First-principles data

Task: estimate the rev-vdW-DF2//r2SCAN+rVV10 result for the ligand transfer F* + Al(CH3)3 → CH3* + AlF(CH3)2, which hands CH3 to a top Al atom (originally bonded to 6 F) on α-AlF3(01-12) at its sixfold-coordinated site (1.92 nm² slab cell) (remark: r2SCAN+rVV10 missed its lab check on barriers; a higher saddle may lie on the way; a lower path may exist; much of the barrier may be the way back from a partly reacted state; the saddle may be that of another motion).
Answer: reaction barrier with respect to the adsorbed reactant 1.54 eV, ETS relative to the separated reactants -0.08 eV, energy barrier of the back reaction from the adsorbed products 1.71 eV and overall barrier including desorption (largest rise from any state to a later one) 1.69 eV

Task: estimate the harmonic transition-state theory on optB88-vdW//rev-vdW-DF2 result for the reaction SiI(CH3)3* → SiI(CH3)2* + CH3* on Cu(111) (remark: the same calculation in rev-vdW-DF2 missed its lab check on barriers; an adsorbate has partly split; only an estimate, as no saddle converged).
Answer: log10 of the reverse rate constant in s⁻¹ at 300 °C, per site at unit coverages 5.2

Q: What does r2SCAN on r2SCAN+rVV10 geometries give for a surface Co atom (bonded to 9 Co, and to Al of the adsorbate; level with the adsorbate-free surface's top heavy atom; one of 3 alike) beside reacted AlEt3 (split into C4H10Al (on Co) and C2H5 (on Co)) on clean (0001) surface of cobalt (areal coverage of 1.19 per square nanometer) (remark: other products may be lower)?
A: The ground-state Bader charge of Co is -0.39 e, the q_Bader(Co) with the core hole (hole charge included) is -0.39 e, the on-site spin magnetic moment μs of Co (ground state, no core hole) is 1.70 μB and the Co local spin moment in the core-ionized state is 0.42 μB.

Task: estimate the RPBE on r2SCAN geometries result for Ru diffusion via vacancies in TiTaN2 (space group I41/amd) (ordered alloy, substitutional on the N site, paired with a N vacancy) (remark: not checked against measurements; activation energies built on it missed their lab check).
Answer: migration energy for three-dimensional diffusion 1.97 eV and peak energy of the highest impurity–vacancy exchange step, measured from the most strongly bound impurity–vacancy pair 1.95 eV

Task: estimate the optB88-vdW//rev-vdW-DF2 result for the reaction Ru(chd)(CO)3* + O* → Ru(CO)3* + cyclo[CH(O)CH2CH2CHCHCH]* on Ru(0001) precovered with 5.0 O per nm² (1.59 nm² cell, chd: 1,3-cyclohexadiene) (remark: the same calculation in rev-vdW-DF2 missed its lab check on clean surfaces' barriers; the layer rearranges into a higher form than its reference, and a lower one may exist; only an estimate, as no saddle converged; the clean surface's cell may differ in width; the clean surface's value is doubtful).
Answer: transition-state energy relative to that on the clean surface, both referenced to the gas phase 1.60 eV

Q: What does HSE06 give for In substituting for Ga (In_Ga) in 3C-GaP (neutral charge state)?
A: The on-site IFC of In (isotropic) is 10.9 eV/Å².

Task: estimate the PBEsol on rescaled r2SCAN geometries result for one hydrogen atom introduced into the amorphous Ti42Si8N50 structure (in one cell, at the most stable site, with nearby atoms Si 1.50, Ti 2.19, N 2.40 Å away, without zero-point energy) (remark: not checked against measurements; the glass itself settled at a site, which makes this unsure; a learned potential made the glass).
Answer: solution energy per atom at the most stable site relative to H2 gas -0.78 eV

Q: What does LAK give for ZrNi2Si2 (space group I4/mmm) (r2SCAN structure)?
A: The average carrier speed at the Fermi level is 5.53 ×10⁵ m/s.

Q: What does ωB97M-V//ωB97X-D3(BJ) give for dissociative ionization of gaseous RuO2(OH)2 into RuO(OH)2 + O⁺ + 2 e⁻ by electron impact (remark: not checked against measurements; a ground state's spin is unsure)?
A: The minimum energy thermochemically required for the reaction at 0 K is 17.59 eV.

Task: estimate the transition-state theory on r2SCAN+rVV10 result for the reaction OH* + aniline → NHPh* + H2O on methylated a-SiO2 (SiOCH model) with 2.8 Si-CH3 and 1.4 OH per nm² (1.45 nm² surface unit cell, gas-phase pressure of 10 Pa) (remark: this method missed its lab check on sticking probabilities; one patch of a glass that a learned potential made; the slab may have a lower form; with estimated vibrations).
Answer: log10 of the site-normalised net rate (s⁻¹) at 150 °C, parallel reactions not considered -11.3, log10 of the site-normalised net rate (s⁻¹) at 250 °C, parallel reactions not considered -9.5, log10 of the site-normalised net rate (s⁻¹) at 350 °C, parallel reactions not considered -8.2 and log10 of the site-normalised net rate (s⁻¹) at 450 °C, parallel reactions not considered -7.3

Q: What does r²SCAN give for an In atom (bonded to 6 O; 3.86 Å from the defect) at an O vacancy holding one H (charge -1; as H on metal; the missing O was bonded to 1 In, 1 Ga and 1 Zn; nearest metals Zn at 2.0 Å, In at 2.1 Å, Ga at 2.2 Å, Ga at 2.6 Å and Ga at 2.9 Å) in amorphous InGaZnO4 (a-InGaZnO4) (remark: such values missed their lab check, which had only other elements; a learned potential made the glass; it may ionize in a larger cell; metals trap two of the electrons, and in HSE06 such forms are almost never as stable as charge +1)?
A: The ¹¹⁵In quadrupolar coupling constant C_Q is 190 MHz and the electric-field-gradient (EFG) asymmetry η is 0.45.

Q: What does ωB97X-D3(BJ) give for gaseous SiFBr3 (name: tribromofluorosilane)?
A: The Hirshfeld charge q(Si) is 0.35 e, the Hirshfeld charge q(F) is -0.18 e and the net charge on each Br atom from Hirshfeld population analysis is -0.06 e.